First-principles data

orthorhombic B4 Be2 Fe1 Mn3 [Amm2]
functional: r²SCAN
K_0: 285 GPa

trigonal N1 Ti6 [P-31c]
functional: r²SCAN
ρ: 4.65 g/cc
energy relative to competing phases: 11 meV atom⁻¹
crystal binding energy relative to isolated atoms: 5.31 eV/atom
electronic DOS g(E_F): 0.74 per eV per atom

rhombohedral Al1 S5 Sc1 Zn2 [R3m], (0001) facet
functional: r2SCAN+rVV10
surface formation energy: 0.6 J m-2

monoclinic Al1 La3 O9 Sc2 [C2/c]
functional: SCAN
atomic volume: 12 Å3/atom